DFT results

At the DFT (r2SCAN) level, an excess Ni atom in non-crystalline Si3N4 (q = 0, mean over supercells) (remark: not checked against measurements; a learned potential made the glass; charge or spin leaves the guest in some cells; the guest binds to a flaw of the glass in some cells) shows a barrier to migrate 10 Å from its lowest site of 2.50 eV.
According to r²SCAN+rVV10 on r²SCAN geometries, an excess Cu atom in non-crystalline Ga2O3 (q = +2, mean over supercells) (remark: not checked against measurements; a learned potential made the glass; a lower path may be missing) has a barrier to migrate 10 Å from its lowest site of 3.12 eV.
At the r²SCAN+rVV10 on r²SCAN geometries level, an extra Na atom in organosilicate glass (SiCOH) with CH2 as a quarter of its bridges (charge +1, mean over cells) (remark: not checked against measurements; the glass is a bond-switching model) shows a barrier to migrate 10 Å from its lowest site of 0.70 eV.
According to HSE06 on r²SCAN geometries, an excess Cd atom in non-crystalline InGaZnO4 (q = +2, mean over supercells) (remark: not checked against measurements; a learned potential made the glass; a lower path may be missing) has a barrier to migrate 10 Å from its lowest site of 2.92 eV.
At the DFT (r2SCAN) level, one Ca interstitial in carbon-doped oxide (SiCOH) with a methyl-to-Si ratio of 1/3 (q = +2, mean over supercells) (remark: not checked against measurements; the glass is a bond-switching model) shows a barrier to migrate 10 Å from its lowest site of 1.25 eV.
According to r²SCAN+rVV10 on r²SCAN geometries, an excess Pb atom in non-crystalline SiO2 (q = +1, mean over supercells) (remark: the same calculation in r2SCAN missed its lab check; a learned potential made the glass) has a barrier to migrate 10 Å from its lowest site of 0.90 eV.
According to r²SCAN+rVV10 on r²SCAN geometries, an excess Al atom in non-crystalline LaAlO3 (q = +3, mean over supercells) (remark: not checked against measurements; a learned potential made the glass; a lower path may be missing) has a barrier to migrate 10 Å from its lowest site of 3.71 eV.
According to HSE06 on r²SCAN geometries, an excess Ru atom in non-crystalline MgSiO3 (q = 0, mean over supercells) (remark: not checked against measurements; a learned potential made the glass; a lower path may be missing) has a barrier to migrate 10 Å from its lowest site of 1.88 eV.
At the PBEsol on r²SCAN geometries level, an excess Co atom in non-crystalline HfSiO4 (q = +2, mean over supercells) (remark: not checked against measurements; a learned potential made the glass) shows a barrier to migrate 10 Å from its lowest site of 1.68 eV.
At the DD-PBE0 on r²SCAN geometries level, an excess Mo atom in non-crystalline GeSe2 (q = 0, mean over supercells) (remark: not checked against measurements; a learned potential made the glass; an electronic state is unsure; the guest binds to a flaw of the glass in some cells; a lower path may be missing; a saddle is unconfirmed) shows a barrier to migrate 10 Å from its lowest site of 3.50 eV.
According to HSE06 on r²SCAN geometries, an excess Be atom in non-crystalline InGaZnO4 (q = +2, mean over supercells) (remark: not checked against measurements; a learned potential made the glass; a lower path may be missing) has a barrier to migrate 10 Å from its lowest site of 2.63 eV.
At the DFT (r2SCAN) level, an extra Ir atom in amorphous Al2O3 (charge +1, mean over cells) (remark: not checked against measurements; a learned potential made the glass; a lower path may be missing; a saddle is unconfirmed) shows a barrier to migrate 10 Å from its lowest site of 3.34 eV.